Computed values

Compound  Space group  Case  Theory  Remark  Result
amorphous InGaZnO4 with 6.9 OH per nm²  -  band of the O-H stretch of hydrogen-bonded OH bonded to In and Zn (one mode per cell), 1.2 nm² cell  DFT-PBEsol  not checked against measurements; one small patch, and a learned potential made the glass; rough, from few k-points  integrated IR absorption intensity per cell, summed over both in-plane polarisations 600 km/mol
NiSi  Pnma  P migration by the interstitial mechanism, at rest P takes a site of Ni and pushes that atom out  PBEsol on rescaled r²SCAN geometries  not checked against measurements; reaching this path from the most stable site may cost more  [010] migration barrier ΔE_mig without zero-point vibrational energy (ZPVE) 1.40 eV; diffusion barrier along [010] with r2SCAN zero-point correction 1.39 eV
gaseous SnCl3(OH)  -  -  PBE0-D3(BJ)  -  Sn-Cl internuclear separation (center-ligand) 2.291 Å; Sn-O internuclear separation (center-ligand) 1.935 Å; IAO net atomic charge on the central tin atom 1.46 e; Bader charge of the central Sn atom 2.18 e
amorphous Al2O3 surface bearing 7.2 OH groups per nm²  -  MoO2Cl2 adsorbed on a full inhibitor layer of butyltrihydroxysilane (bound by Si(nBu)(OH)3 + OH* → SiC4H11O3* + H2O; 3.6 per nm²), A = 1.11 nm², P = 10 Pa  transition-state theory on optB88-vdW//r²SCAN+rVV10  not checked against measurements; one patch of a glass that a learned potential made; the slab has a lower form; with estimated vibrations  log10(equilibrium coverage) of the molecularly adsorbed species at 400 °C, as a fraction of sites and with reactions neglected -7.9
the reaction CH3O* → HCHO* + H* on Mo(111)  -  -  harmonic transition-state theory on optB88-vdW//rev-vdW-DF2  the same calculation in rev-vdW-DF2 missed its lab check on barriers  log₁₀ of the forward rate constant k_f (s⁻¹) at 200 °C 6.0; log₁₀ of the forward rate constant k_f (s⁻¹) at 300 °C 7.0; log₁₀ of the forward rate constant k_f (s⁻¹) at 400 °C 7.8; log10 of the reverse rate coefficient in s⁻¹ per surface site at 300 °C, for unit coverages of the reacting species 5.6
dried amorphous SiO2, with strained, exposed Si and 1.4 free OH per nm²  -  C atom (in C6H10; bonded to 2 C, and to O of the surface) of reacted 3-hexyne (inserted into a surface Si-O bond), coverage 0.69 per nm²  PBEsol ΔSCF on r²SCAN+rVV10 geometries  its lab check passed, but had no case like this; one small patch, and a learned potential made the glass; the surface is metastable, as it has a lower form; other products may be lower  C 1s core-electron binding energy (CEBE) from the adsorbate-free substrate's vacuum level on a scale anchored to one measured line 291.94 eV
gas-phase DI channel e⁻ + BH2 → 2e⁻ + BH⁺ + H  -  -  r²SCAN-D4//ωB97X-D3(BJ)  not checked against measurements  reaction threshold energy from thermochemistry at 0 K 13.28 eV
beta-Si3N4  P6_3/m  silicon-site tin (Sn_Si), charge state 0, 1×10²⁰ defects per cm³  PBEsol (partly with r²SCAN force constants) + T-matrix and Boltzmann transport  the same calculation in r2SCAN missed its lab check; this method makes the pure crystal's conductivity far too high  average phonon-defect scattering rate at 2 THz 4.9 ns⁻¹; average phonon-defect scattering rate at 3 THz 100 ns⁻¹; average phonon-defect scattering rate at 4 THz 430 ns⁻¹; average phonon-defect scattering rate at 6 THz 130 ns⁻¹; average phonon-defect scattering rate at 8 THz 140 ns⁻¹; average phonon-defect scattering rate at 12 THz 110 ns⁻¹